First-principles data

V_GaH_2 near the interface of amorphous Al2O3 on amorphous InGaZnO4 (z = 2.2 Å into amorphous InGaZnO4, with z = 0 at interface 1) was studied in TASK (remark: one site in one model; the glass itself may hold the carrier; the passivant doesn't stay bonded at the defect; includes a wider rearrangement of the stack; an unsure charge correction; the same calculation in HSE06 missed its lab check), where its +1/-1 trap level above the valence band edge of amorphous InGaZnO4 equals 0.29 eV.
Within DFT-HSE06, nitrogen on the oxygen site near the interface of a-SiO2 on a-InGaZnO4 (z = 1.1 Å into amorphous InGaZnO4, with z = 0 at interface 2) (remark: one site in one model; the glass itself may hold the carrier; the defect moves or rebonds away from this site; an unsure charge correction; this method missed its lab check) is found to have a +4/-1 trap level above the valence band edge of amorphous InGaZnO4 of 1.76 eV.